According to RPBE//rev-vdW-DF2, the decomposition of surface-bound PH3 to surface-bound PH2 and hydrogen adatom on Ir(111) (remark: not checked against measurements) has a reaction energy (each species adsorbed separately) of -0.65 eV.
At the r²SCAN+rVV10//rev-vdW-DF2 level, the formation of MoO2(NH2)Br2* and H* from MoO2(NH3)Br2* on the Mo/N-terminated β-Mo2N(001) slab (remark: this method puts whole depositions too far uphill) shows a reaction energy (each species adsorbed separately) of 0.29 eV.